DFT results

| Compound | Space group | Case | Functional | Result |
|---|---|---|---|---|
| SnIn3Ag3Sb | Pmm2, No. 25 | -2.4% uniaxial deformation along [010] | PBEsol | longest distance from Ag to its first shell of neighbours 3.174 Å; mean transverse strain 0.971 % |
| InAgAsCl | I2_12_12_1, No. 24 | under biaxial strain of +2% in the (001) plane | PBE | longest distance from Ag to its first shell of neighbours 2.549 Å; strain normal to the (001) plane -2.038 % |
| Pd3Ag3Sn2 | Pmm2 | - | r2SCAN | longest distance from Ag to its first shell of neighbours 3.026 Å |
| naumannite (Ag2Se) | - | under biaxial strain of +0.75% in the (001) plane | r2SCAN | longest distance from Ag to its first shell of neighbours 3.449 Å; strain normal to the (001) plane -1.279 % |
| monoclinic AgO | - | under biaxial strain of -0.8% in the (001) plane | PBE | longest distance from Ag to its first shell of neighbours 2.134 Å; strain normal to the (001) plane 0.766 % |
| Sn2In3Ag3 | Pmm2, No. 25 | - | r2SCAN | longest distance from Ag to its first shell of neighbours 3.362 Å |
| AgAuNi2 | Pmm2, No. 25 | -2% uniaxial deformation along [100] | PBEsol | longest distance from Ag to its first shell of neighbours 2.727 Å; mean transverse strain 0.688 % |
| Sn2CuAg2Ni3 | Pmm2, No. 25 | under biaxial strain of +2% in the (001) plane | r2SCAN | longest distance from Ag to its first shell of neighbours 3.054 Å; strain normal to the (001) plane -3.632 % |